{"compound": "AlAs", "space_group": "P4_2/mnm, #136", "method": "DFT-r2SCAN", "net moment [μB/atom]": 0.00}
{"compound": "LiBiSeI2", "space_group": "P3c1, #158", "method": "r2SCAN+rVV10", "net moment [μB/atom]": 0.00}
{"compound": "CsSc3Te5", "space_group": "P2_1/m, #11", "method": "G0W0 with spin-orbit coupling", "calculated band gap [eV]": 1.20}
{"compound": "NdTbGaAlO6", "space_group": "P-1, #2", "method": "DFT-HSE06", "static permittivity": 18.5}